| Crystal | Space group | Functional | Result |
|---|---|---|---|
| La4GaSeS2 | P2/m | r2SCAN+rVV10 | 400–700 nm absorption cross section per volume of a sphere in water in the small-particle limit 28 μm²/μm³; 700–1350 nm absorption cross section per volume of a sphere in water in the small-particle limit 10 μm²/μm³ |
| AgInI4 | I-4 | r2SCAN+rVV10 | calculated smallest same-k valence-to-conduction gap with SOC 1.93 eV |